DFT results

CoCu [P-6m2, hexagonal], (11-20) surface, film thickness 4.9 Å by DFT (r2SCAN) (remark: doubtful: it includes the strain energy of another functional's geometry) → surface formation energy 2.2 J m⁻²
In4GaP5 [Imm2] by HSE06@PBE → theoretical direct band gap 1.522 eV; vs measured: Ga0.2In0.8P (alloy, F-43m): band gap 1.54 eV (single crystal, 300 K, direct, absorption)
α-cristobalite SiO2, (001) surface, film thickness 5.3 Å by DFT (PBEsol) → ionization potential 7.8 eV; vs measured: SiO2 (amorphous): ionisation energy 9.4 eV
Hg3SeTe2 [I-4m2, tetragonal], (100) surface, film thickness 9.0 Å by DFT (r2SCAN) → ionization potential 5.2 eV
Ge2N2O [Cmc21, orthorhombic], (110) surface, film thickness 19.7 Å by optB86b-vdW (remark: doubtful: it includes the strain energy of another functional's geometry) → surface formation energy 1.5 J m⁻²
GaSb-I, substitutional Se on the Sb site, on 1 of 16 sublattice sites by DFT (PBE) → a-axis length 6.217 Å, average distance from the dopant site to its 4 nearest neighbors 2.660 Å, per-atom volume change ΔV/V0 -0.037 %
YTaBr7Cl [P1, triclinic] by DFT-LDA (remark: doubtful) → electron band mass 1.64 m₀
Ti2Ag [I4/mmm, tetragonal] by DFT (PBE) → DOS near EF (about ±0.4 eV) 0.772 states/eV per atom